Calculated properties

r²SCAN predicts that GaZr2MoN5 (space group P-1) has a density of 6.37 g/cm³, an energy above competing phases of 125 meV/atom, a cohesive energy of 5.97 eV/atom and a states at Fermi level of 0.12 per eV per atom.

r2SCAN+rVV10 predicts that CdTh4Te3 (space group Im-3m) has a net magnetic moment of 0.0 μB/atom.

r²SCAN gives tetragonal AlZnMn2 (space group P4/mmm) a magnetisation with spins free to turn of 0.00 T and a lead of the lowest order, collinear or not, over parallel spins of 50 meV per magnetic atom.

r²SCAN predicts that Mn3GaN (space group Cmcm) has a lead of parallel spins with both orders on one structure of -120.4 meV per magnetic atom, a change of the lead of parallel spins for each 1% more volume of -6.37 meV per magnetic atom and a size of the moments with parallel spins over that in the opposed order of 0.95.

r²SCAN predicts that the trigonal AlZnAu4Sc2 (11-21) surface (space group P-3m1) has a work function of 4.2 eV.

r2SCAN+DMFT at 600 K with a fixed double counting gives cubic Co3Fe (space group Fm-3m) (double counting: fixed, kelvin: 600) a magnetic ions' share of the states at the poorer edge of the gap by DMFT, taken as 0 if there is no gap or a wide band sets it of 0.00 %.

r²SCAN gives monoclinic Mn4YC3 (space group Pm) a volume of 12 Å³/atom.

r2SCAN+rVV10 predicts that hexagonal titanium(IV) carbonate (space group P63/mmc) has a net magnetic moment of 0.0 μB/atom.